Calculated properties

When La5ZnPb3 (P63/mcm) (+0.8% biaxial strain in the (0001) plane) is calculated with r2SCAN, the volume is 32.7 Å³ per atom. We ran rVV10 on HfS2Se2Zr (Cm) and found that its volume is 24.4 Å³ per atom. When Al2GaIn3Sb6 (Cm) (Cm-ordered, unlike-pair fraction 67%) is calculated with r2SCAN, the volume is 32.1 Å³ per atom. When FeH3 (iron trihydride) (Pm-3m) is calculated with PBEsol, the volume is 4.3 Å³ per atom.